formula & system & method & new Co–I bond length in the first product [Å] & Mayer's bond order for the new cobalt-iodine bond in the first-listed product & Hirshfeld partial charge on the Co atom of the first product [e] & H–O internuclear separation for the new bond in the second-listed product [Å] & Mayer bond order (MBO) of the newly formed H–O bond in the second product \\
\hline
gas-phase Co(acac)2 + HI → Co(acac)I + Hacac & Hacac: acetylacetone (enol), acac: acetylacetonate & ωB97X-D3(BJ) & 2.45 & 1.10 & 0.38 & 1.01 & 0.86 \\